thallium silver molybdenum oxide Tl3AgMo2O8 (P-3m1, no. 164)
functional: r2SCAN shifted to the HSE06 gap
refractive index for 589 nm light polarised normal to the c axis: 2.22
refractive index at 589 nm for light polarized along c: 2.25

Zn3TeO6 (C2/c)
functional: r2SCAN
stiffness matrix element C11: 212 GPa
stiffness matrix element C12: 95.8 GPa
stiffness matrix element C13: 92.6 GPa
stiffness matrix element C22: 255 GPa
stiffness matrix element C23: 108 GPa
stiffness matrix element C33: 188 GPa

hunchunite (Au2Pb)
functional: HSE06
computed band gap with SOC: 0.00 eV
observed: band gap 0 eV (a metal, no gap)

lithium plutonium fluoride LiPuF6 (R-3, no. 148)
functional: r2SCAN
volume per atom: 13.8 Å3/atom